First-principles data

HSE06 + one-dimensional multiphonon theory predicts that O on C's site next to interstitial H in 4H-SiC [P63mc] (on the quasi-cubic site of C, net spin 0 μB at charge +1 and 1 μB at charge 0, in a metastable form at charge +1) (remark: the carrier changes its orbital on the way; from an extrapolated curve; near or past the s-wave limit, so it only shows fast capture; such values missed their lab check badly, and real capture can be far faster) has an electron trapping cross-section at 300 K, direct multiphonon mechanism, trap charge +1 before capture of 9.8e-14 cm², an electron trapping cross-section at 150 K, direct multiphonon mechanism, trap charge +1 before capture of 2e-13 cm², an electron trapping cross-section at 450 K, direct multiphonon mechanism, trap charge +1 before capture of 6.4e-14 cm², an electron trapping coefficient at 300 K via direct multiphonon emission, trap charge state +1 prior to capture of 1.9e-06 cm³/s and an E_a of the electron capture cross section around 300 K, defect initially in charge state +1 of -0.03 eV.
r2SCAN + one-dimensional multiphonon theory with HSE06 coupling predicts that the (C_i + Pt_Si) complex in c-Si (net spin 1 μB at charge +1 and 0 μB at charge 0, in a metastable form at charge +1) (remark: the same atoms are lower as another defect; the spin is unsure; such values missed their lab check badly, and real capture can be far faster) has a direct nonradiative multiphonon hole capture cross section at T = 300 K, initial charge state 0 of 6.2e-15 cm².
HSE06 + one-dimensional multiphonon theory gives C on O's site next to a vacancy of O in β-Ga2O3 [C2/m] (on the O site with 3 Ga neighbours at a mean 1.91 Å and the O site with 4 Ga neighbours at a mean 2.01 Å, net spin 1 μB at charge +1 and 0 μB at charge 0, in a metastable form at charge +1) (remark: one charge is never the lowest (negative U); the host also self-traps holes; from an extrapolated curve; such values missed their lab check badly, and real capture can be far faster) a direct nonradiative multiphonon hole capture cross section at T = 300 K, initial charge state 0 of 6.3e-19 cm², a direct nonradiative multiphonon hole capture cross section at T = 150 K, initial charge state 0 of 2.4e-19 cm², a direct nonradiative multiphonon hole capture cross section at T = 450 K, initial charge state 0 of 2.1e-18 cm², a direct multiphonon hole capture coefficient at 300 K for the defect in charge state 0 of 3.8e-12 cm³/s and a local Arrhenius activation energy of the cross-section for capturing a hole at charge 0, near 300 K of 0.06 eV.
HSE06 + one-dimensional multiphonon theory gives S on O's site next to a vacancy of O in monoclinic HfO2 [P21/c] (on the O site with 3 Hf neighbours at a mean 2.08 Å and the O site with 3 Hf neighbours at a mean 2.08 Å, net spin 0 μB at charge 0 and 1 μB at charge -1, in a metastable form at charge 0) (remark: one charge is never the lowest (negative U); such values missed their lab check badly, and real capture can be far faster) an electron trapping cross-section at 300 K, direct multiphonon mechanism, trap charge 0 before capture of 5.4e-15 cm², an electron trapping cross-section at 150 K, direct multiphonon mechanism, trap charge 0 before capture of 5e-15 cm², an electron trapping cross-section at 450 K, direct multiphonon mechanism, trap charge 0 before capture of 5.7e-15 cm², an electron trapping coefficient at 300 K via direct multiphonon emission, trap charge state 0 prior to capture of 5.1e-08 cm³/s and an E_a of the electron capture cross section around 300 K, defect initially in charge state 0 of 0.00 eV.
HISS + one-dimensional multiphonon theory with HSE06 coupling predicts that the (Vac_N + B_Ga) complex in wurtzite GaN (net spin 0 μB at charge +3 and 1 μB at charge +2) (remark: one charge is never the lowest (negative U); the repulsion is overstated; such values missed their lab check badly, and real capture can be far faster) has a direct nonradiative multiphonon hole capture cross section at T = 300 K, initial charge state +2 of 3.6e-20 cm².
HSE06 + one-dimensional multiphonon theory gives Mn_Al in wurtzite AlN [P63mc] (net spin 2 μB at charge +2 and 3 μB at charge +1) (remark: other routes probably dominate; such values missed their lab check badly, and real capture can be far faster) a direct nonradiative multiphonon hole capture cross section at T = 300 K, initial charge state +1 of 1e-21 cm², a direct nonradiative multiphonon hole capture cross section at T = 150 K, initial charge state +1 of 1.3e-22 cm², a direct nonradiative multiphonon hole capture cross section at T = 450 K, initial charge state +1 of 2.3e-21 cm², a direct multiphonon hole capture coefficient at 300 K for the defect in charge state +1 of 9.3e-15 cm³/s and a local Arrhenius activation energy of the cross-section for capturing a hole at charge +1, near 300 K of 0.06 eV.
HISS + one-dimensional multiphonon theory with HSE06 coupling predicts that the (H_i + P_Si) complex in low quartz (SiO2) (net spin 0 μB at charge +2 and 1 μB at charge +1) (remark: it has rearranged away from the named sites; one charge is never the lowest (negative U); the pair isn't bound at some charges; one vibration describes it poorly; from an extrapolated curve; other routes probably dominate; near or past the s-wave limit, so it only shows fast capture; such values missed their lab check badly, and real capture can be far faster) has an electron trapping cross-section at 300 K, direct multiphonon mechanism, trap charge +2 before capture of 5.9e-12 cm².
DD-r2SCAN + one-dimensional multiphonon theory with HSE06 coupling predicts that the (W_In + Ga_Zn) complex in InGaZnO4 [P2/m] (with its cations ordered, on the In site with 6 O neighbours at a mean 2.19 Å, net spin 1 μB at charge +3 and 2 μB at charge +2) (remark: the pair isn't bound at some charges; the carrier changes its orbital on the way; from an extrapolated curve; near or past the s-wave limit, so it only shows fast capture; such values missed their lab check badly, and real capture can be far faster) has an electron trapping cross-section at 300 K, direct multiphonon mechanism, trap charge +3 before capture of 3.8e-13 cm².
DD-r2SCAN + one-dimensional multiphonon theory with HSE06 coupling predicts that the (Si_N + Al_Si) complex in beta-Si3N4 [P63/m] (on the N site with 3 Si neighbours at a mean 1.73 Å, net spin 0 μB at charge 0 and 1 μB at charge -1, in a metastable form at charge -1) (remark: one charge is never the lowest (negative U); the pair isn't bound at some charges; such values missed their lab check badly, and real capture can be far faster) has an electron trapping cross-section at 300 K, direct multiphonon mechanism, trap charge 0 before capture of 1.5e-15 cm².